Ti3Pd4 in R-3 by WC → DOS within ~0.4 eV of E_F 1.115 states/eV per atom
scheelite-type zirconium silicate, carbon replacing oxygen (C_O), 1-in-16 replacement by optPBE-vdW (remark: doubtful) → computed widest band gap in the vicinity of the Fermi level 1.136 eV [experiment: undoped ZrSiO4 (phase not stated): band gap 6.5 eV]
HfPdNiAl in P-6m2, neutral nickel-on-hafnium antisite defect (Ni_Hf) (14-fold site), vs. pure elements, 32 atoms/cell by r2SCAN+rVV10 → energy of formation 2.82 eV
InGa2AlAs4 in Amm2, neutral gallium-on-arsenic antisite defect (Ga_As) (next to 2 Ga and 2 In), vs. pure elements, 64 atoms/cell by HSE06 (remark: doubtful: it includes the strain energy of another functional's geometry) → energy of formation 2.36 eV
ScZrPSe (11-20) surface in R3m, film thickness 5.5 Å by HISS → computed E_gap 0.00 eV
Cr2Ru in Fd-3m, neutral helium interstitial defect (He_i), 24-atom simulation cell by r2SCAN+SOC → DOS within ~0.4 eV of E_F 0.749 states/eV per atom
CoAl in P213 by PBEsol → average volume per atom 11.7 Å^3/atom
Au2GaSb (110) surface in I-42d, film thickness 6.4 Å by r2SCAN (remark: doubtful: it includes the strain energy of another functional's geometry) → specific surface energy 0.40 J/m²
In2GaP2Sb (010) surface in Imm2, film thickness 6.3 Å by PBEsol → valence band maximum below the vacuum level 4.52 eV
Ga4P3Sb in Cm, (010) surface, 5.9 Å film by HSE06 → computed E_gap 0.87 eV
Sn2Pt2S7Te in Cm, neutral platinum-on-sulfur antisite defect (Pt_S) (site 5 of 5), vs. pure elements, 24 atoms/cell by r2SCAN → energy of formation 1.83 eV
Ir3Zn7 (100) surface in C2/m, film thickness 13.3 Å by PBEsol → vacuum work function 4.87 eV